Computed values

With B3LYP, we obtain for HgSiNAs (P3m1) a calculated VBM–CBM gap of 0.77 eV.
Calculations on CsRbMg2I6 (P-6m2) with mBJ yield a calculated VBM–CBM gap of 4.27 eV.
With optB88-vdW, we obtain for Li2IrGa (F-43m) a calculated VBM–CBM gap of 0.00 eV.
Calculations on SnGeSi2O8 (P3) with GLLB-SC yield a calculated VBM–CBM gap of 6.67 eV.
Calculations on Sc3InAlN5 (I4mm) (+3% biaxial strain in the (110) plane, other dimensions held) with PBEsol yield a calculated VBM–CBM gap of 0.33 eV.
With HSE06@PBE, we obtain for SiSn (R-3m) a calculated VBM–CBM gap of 0.87 eV.
Calculations on PbZrO3 (Pnma) with LDA yield a calculated VBM–CBM gap of 2.59 eV.
Calculations on Li6O2ClBr (P4/mmm) (+3.6% uniaxial strain along [001]) with LDA yield a calculated VBM–CBM gap of 4.21 eV.